Simulation summary

formula  symmetry  method  result  experiment
Nb4SiC2S  P-6m2  DFT (r2SCAN)  magnitude of CQ(S) 5.32 MHz; frequency of the uppermost S NQR line 2.66 MHz  -
C7H4AgBrO3  P2_1/c, no. 14  r2SCAN+rVV10  mean Bader effective charge QB of Ag 0.66 e; mean Bader effective charge QB of H 0.23 e; mean Bader effective charge QB of C 0.31 e; mean Bader effective charge QB of O -1.22 e; mean Bader effective charge QB of Br -0.08 e  -
Cu3(SeO3)2I2  C2/m, no. 12  r2SCAN+U+rVV10  heat of formation -0.7 eV/atom  -
C12H18O5  Pc, no. 7  r2SCAN+rVV10  me* 8.20 m_e  -
YScCu4  F-43m  DFT (r2SCAN)  heat of formation -0.2 eV/atom  -
Co2MnSe4  Fd-3m, no. 227  r2SCAN shifted to the HSE06 gap  α at 589 nm (direct transitions only) 15 per μm; ideal PCE at 0.5 μm absorber thickness (direct transitions only) 14.1 %  -
Na3FeIn2O6  C2/m  r2SCAN+U  Weiss temperature -11 K  -
La8ZnAl2  Immm, no. 71  DFT (r2SCAN)  V/N 31 Å3/atom  -
alpha-Ce2S3  Pnma  DFT (r2SCAN)  heat of formation -2.4 eV/atom  Ce2S3 (phase not stated): formation enthalpy = -1188.3 kJ/mol, or -2.4631 eV/atom (298 K)
Cr2VO6  Pbcn, no. 60  r2SCAN+U  Js 0.63 T; spin polarization at the Fermi level 100 %  -
Rb3Na2TlBi2  P3m1, no. 156  r2SCAN+rVV10  EFG tensor eigenvalue Vzz for Tl 0.077 ×10²¹ V/m²; ηQ(Tl) 0.00  -
Ba2SrCu3F14  C2/c, no. 15  DFT (r2SCAN)  calculated bandgap 0.5 eV  -
GdLuCu2O2Te2  P4mm, no. 99  DFT (r2SCAN)  EFG tensor eigenvalue Vzz for O -0.83 ×10²¹ V/m²; ηQ(O) 0.33; magnitude of CQ(O) 0.512 MHz; frequency of the uppermost O NQR line 0.151 MHz  -
Hf2CuZn3  Fmmm, no. 69  DFT (r2SCAN)  occupation n_5d per Hf atom 3.6; normalized first moment of the occupied Hf 5d projected density of states about EF -2.12 eV; occupation n_3d per Cu atom 9.7; normalized first moment of the occupied Cu 3d projected density of states about EF -3.32 eV; occupation n_3d per Zn atom 9.9; normalized first moment of the occupied Zn 3d projected density of states about EF -7.36 eV  -
Sc3Cu4Si4  Immm  DFT (r2SCAN)  Sc 3d PDOS at EF (states/eV/Sc atom) 0.76; Cu 3d PDOS at EF (states/eV/Cu atom) 0.10; Si 3p PDOS at EF (states/eV/Si atom) 0.26  -
Ag2CuPuO6  C2/m  DFT (r2SCAN)  heat of formation -1.2 eV/atom  -